Computed values

Crystal & System & Functional & Remark & Standard deviation of the whole ESR pattern from In, Ga and H hyperfine splittings [mT] & Standard deviation of the whole ESR pattern from In, Ga and H hyperfine splittings (without the nucleus that adds most) [mT] & Participation ratio of the spin (as a share of a cell of about 170 atoms) \\
\hline
a-InGaZnO$_{4}$ & O vacancy (charge +1; the missing O was bonded to 2 Ga and 1 Zn; nearest metals Ga at 2.3 Å, Zn at 2.7 Å, Ga at 3.2 Å, Ga at 3.3 Å and Zn at 3.5 Å) & LAK on r²SCAN geometries & not checked against measurements; a learned potential made the glass; this form is never the stable one in HSE06 & 53.7 & 3.5 & 0.048 \\